DFT results

Within DFT-r2SCAN, Pd2SrGe2(100) (I4/mmm) (4.4 Å thick film) is found to have a vacuum work function of 3.65 eV.
A nanosheet of Zn2NCl (P3m1) (N = 3 layers) was studied in PBEsol+D3 (remark: doubtful), where its vacuum work function equals 3.32 eV.
Al2W3TiC2(11-20) (P3m1) (6.0 Å thick film) was studied in DFT-PBEsol, where its vacuum work function equals 4.04 eV.
CoMn2(001) (Fmmm) (18.0 Å thick film) was studied in DFT-PBEsol, where its vacuum work function equals 5.00 eV.
Within DFT-PBEsol, a slab cut parallel to the (001) plane of K (potassium) (~8 Å thick, outermost K replaced by Li) is found to have a vacuum work function of 2.76 eV.
Within DFT-PBEsol, NbZrCN(11-20) (P3m1) (4.7 Å thick film) is found to have a vacuum work function of 3.64 eV.
Within DFT (LDA), a nanosheet of 1T-titanium diselenide (N = 5 layers) is found to have a vacuum work function of 5.47 eV.
Nb substituting for Ti in a sheet of ZrTiSe4 (25% Nb) was studied in DFT-PBE, where its vacuum work function equals 5.24 eV.
Within DFT-PBEsol, FeRu2Si(110) (Fm-3m) (8.3 Å thick film) is found to have a vacuum work function of 4.69 eV.
Within DFT-PBEsol, Bi2Ca(001) (Cmcm) (4.5 Å thick film) is found to have a vacuum work function of 3.71 eV.
A nanosheet of SnZrS2Te2 was studied in DFT-PBE, where its vacuum work function equals 5.36 eV.
In the lab, CdS (P63mc) shows a work function of 4.7 eV. rock-salt cadmium sulphide(110) (17.2 Å thick film) was studied in DFT-PBE, where its vacuum work function equals 4.99 eV.
Within PBE+D3(BJ), ZnLi(001) (Fd-3m) (8.9 Å thick film) is found to have a vacuum work function of 3.25 eV.
Within vdW-DF-cx, the (100) surface of FeB-type TiSi (Pnma) (9.8 Å film) is found to have a vacuum work function of 2.75 eV.
In experiments on C (graphene), the work function is 4.52 eV (monolayer, undoped transferred graphene film). Within DFT (LDA), a nanosheet of rhombohedral graphite (carbon) (N = 2 layers) (remark: doubtful) is found to have a vacuum work function of 4.51 eV.
A (111) film of CoSi2 (about 12 Å thick, with W for the outermost Si) was studied in DFT-PBE, where its vacuum work function equals 4.25 eV.
Measurements on Pd (Fm-3m) find a work function of 5.22 eV (polycrystal, photoelectric effect). Within DFT-PBEsol, hcp palladium(10-10) (P63/mmc) (7.1 Å thick film) (remark: doubtful: the cells may differ in a second way, such as a distortion that only some of them made, so their differences needn't come from the stated change) is found to have a vacuum work function of 5.41 eV.
The (0001) surface of InCu3O2 (R-3m) (16.2 Å film) was studied in PBEsol+D3(BJ), where its vacuum work function equals 4.62 eV.
The (10-10) surface of hexagonal NiSe (P63/mmc) (6.3 Å film) was studied in DFT-PBEsol, where its vacuum work function equals 5.03 eV.
CrZr4N5(010) (Immm) (6.8 Å thick film) was studied in DFT-HSE06 (remark: doubtful: this k-mesh is coarse for a metal), where its vacuum work function equals 2.63 eV.
Within DFT-HSE06, a (100) film of Cu3Sb (about 9 Å thick, with Li for the outermost Cu) is found to have a vacuum work function of 3.96 eV.
Within PBE+D3(BJ), a nanosheet of 3R-niobium disulfide (N = 3 layers) (remark: doubtful: the result may have an error that comes from the set-up or the analysis) is found to have a vacuum work function of 6.11 eV.
Within DFT-PBE, CoPtOSe(11-20) (R3m) (6.1 Å thick film) is found to have a vacuum work function of 4.79 eV.
Within DFT-PBEsol, a (10-10)-oriented surface of MnBi (manganese bismuth) (P63/mmc) (14.9 Å thick film) is found to have a vacuum work function of 4.32 eV.
Within DFT (LDA), a (0001) film of La3Sc (about 8 Å thick, with Lu for the outermost La) is found to have a vacuum work function of 3.67 eV.
Within DFT-PBEsol, NiPtTi2Si2(100) (Pmn21) (7.4 Å thick film) is found to have a vacuum work function of 4.60 eV.
Within PBE+D3(BJ), a nanosheet of HgSiCSe (R3m) (N = 3 layers) (remark: doubtful) is found to have a vacuum work function of 3.99 eV.
Al3Co3Ti2(11-20) (R3m) (4.1 Å thick film) was studied in DFT-r2SCAN (remark: doubtful), where its vacuum work function equals 3.94 eV.
Within DFT-PBE, a slab cut parallel to the (11-20) plane of BiSb (bismuth antimonide) (~9 Å thick, outermost Sb replaced by Pb) is found to have a vacuum work function of 3.80 eV.
Within DFT-PBEsol, a (100) film of MnFeB2 (about 7 Å thick (on the ordered crystal's own axes), with V for the outermost Fe) is found to have a vacuum work function of 4.44 eV.
Within PBE+D3(BJ), a nanosheet of InSbSe3 (C2/m) (number of layers: 1) is found to have a vacuum work function of 5.38 eV.
Within DFT-PBEsol, eta2-CuAl(100) (C2/m) (13.7 Å thick film) is found to have a vacuum work function of 4.04 eV.